DFT results

InAlTe3 (#148), (0001) surface plane, 19.5 Å thick film
functional: PBEsol
surface energy: 0.12 J/m²

TaNbAsP (#44), (0 1 0) surface plane, 3.4 Å thick film
functional: MACE-MPA-0 (machine-learned potential)
surface energy: 1.76 J/m²

CsRb (#123), (1 0 0) surface plane, 7.0 Å thick film
functional: PBE
surface energy: 0.08 J/m²

Zn4S3Te (P3m1), (11-20) surface, 9.8 Å film
functional: PBEsol
surface energy: 0.31 J/m²

hcp cobalt (#194), (0001) surface plane, 14.1 Å thick film
functional: PBE
surface energy: 2.13 J/m²
lab value: Co (β (HCP), P63/mmc): mean surface energy = 2.1 J/m²

wurtzite zinc telluride, (10-10) surface plane, 7.5 Å thick film
functional: PBE
surface energy: 0.20 J/m²
lab value: ZnTe (F-43m): surface energy = 0.56 J/m² ((110) face, fracture energy, fracture experiments)

IrO2 (Pa-3), (001) surface, 9.7 Å film
functional: r²SCAN
surface energy: 2.13 J/m²

CoNiGeSi (#26), (0 1 0) surface plane, 17.4 Å thick film
functional: PBEsol
surface energy: 2.41 J/m²

theta-aluminum oxide, (1 0 0) surface plane, 11.6 Å thick film
functional: PBE+D4
remark: doubtful: it includes the strain energy of another functional's geometry
surface energy: 0.95 J/m²
lab value: Al2O3 (phase not stated): mean surface energy = 0.905 J/m² (polycrystal)

InGaAlSb3 (#44), (1 0 0) surface plane, 6.7 Å thick film
functional: PBEsol+D3
remark: doubtful: it includes the strain energy of another functional's geometry
surface energy: 0.72 J/m²

ZrTiGe2Si2 (#5), (1 0 0) surface plane, 4.4 Å thick film
functional: MACE-MPA-0 (machine-learned potential)
surface energy: 1.25 J/m²

orthorhombic cesium lead tribromide (#62), (0 1 0) surface plane, 6.8 Å thick film
functional: PBE
remark: doubtful: it includes the strain energy of another functional's geometry
surface energy: 0.15 J/m²

Hg3Zn2SeTe4 (#8), (0 1 0) surface plane, 4.5 Å thick film
functional: LDA
remark: doubtful: it includes the strain energy of another functional's geometry
surface energy: 0.33 J/m²

β-Si3N4 (P63/m), (0001) surface, 5.8 Å film
functional: PBE
remark: doubtful: it includes the strain energy of another functional's geometry
surface energy: 2.59 J/m²
lab value: Si3N4 (phase not stated): mean surface energy = 1.8 J/m² (powder, clean, not oxidised)

zinc-blende ZnO, (1 1 0) surface plane, 6.4 Å thick film
functional: MACE-MPA-0+D3(BJ) (machine-learned potential)
surface energy: 1.24 J/m²

rhombohedral BiAlO3, (11-20) surface plane, 10.7 Å thick film
functional: PBEsol
surface energy: 1.35 J/m²

GaAlSb2 (P3m1), (11-20) surface, 6.6 Å film
functional: PBE
surface energy: 0.46 J/m²

alpha-quartz germania (#154), (0001) surface plane, 15.2 Å thick film
functional: r²SCAN
surface energy: 0.74 J/m²

TiVSi4 (#13), (0 0 1) surface plane, 8.1 Å thick film
functional: rev-vdW-DF2
remark: doubtful: it includes the strain energy of another functional's geometry
surface energy: 2.53 J/m²

fcc copper, (1 1 0) surface plane, 8.8 Å thick film
functional: LDA
remark: doubtful: it includes the strain energy of another functional's geometry
surface energy: 2.10 J/m²
lab value: Cu (Fm-3m): mean surface energy = 1.65 J/m² (solid-vapour)

B1 cadmium selenide, (0 0 1) surface plane, 8.6 Å thick film
functional: PET-OMat-S (machine-learned potential)
surface energy: 0.24 J/m²

wurtzite gallium(III) arsenide (#186), (10-10) surface plane, 14.0 Å thick film
functional: PBEsol
remark: doubtful: it includes the strain energy of another functional's geometry
surface energy: 0.59 J/m²
lab value: GaAs (F-43m): surface energy = 0.76 J/m² ((110) face, fracture surface energy)

LiCuBr2 (#31), (1 0 0) surface plane, 8.0 Å thick film
functional: PET-OMAD-S (machine-learned potential)
surface energy: 0.14 J/m²

Sn2Si3CGe4 (#44), (0 1 0) surface plane, 6.0 Å thick film
functional: r²SCAN
remark: doubtful: it includes the strain energy of another functional's geometry
surface energy: 1.10 J/m²

LaCuAl3 (I4mm), (100) surface, 8.6 Å film
functional: PET-OMat-S (machine-learned potential)
surface energy: 1.20 J/m²

Zn5S4Te (I-4m2), (100) surface, 7.8 Å film
functional: PBEsol
remark: doubtful: the cells may differ in a second way, such as a distortion that only some of them made, so their differences needn't come from the stated change
surface energy: 0.42 J/m²

stannic oxide (SnO2) (#152), (0001) surface plane, 12.8 Å thick film
functional: r²SCAN
surface energy: 0.43 J/m²

niobium(V) oxide (Nb2O5) (#59), (0 1 0) surface plane, 6.4 Å thick film
functional: r²SCAN
surface energy: 0.82 J/m²

AlFe2Si (#225), (1 1 0) surface plane, 7.9 Å thick film
functional: LDA
remark: doubtful: it includes the strain energy of another functional's geometry
surface energy: 2.68 J/m²

RuCoNiCu (#119), (1 0 0) surface plane, 3.6 Å thick film
functional: LDA
remark: doubtful: it includes the strain energy of another functional's geometry
surface energy: 2.56 J/m²

PtNiAl3 (#156), (11-20) surface plane, 8.3 Å thick film
functional: PBE
surface energy: 1.49 J/m²

GaAl2P3 (P3m1), (11-20) surface, 9.6 Å film
functional: PET-OMAD-S (machine-learned potential)
surface energy: 0.98 J/m²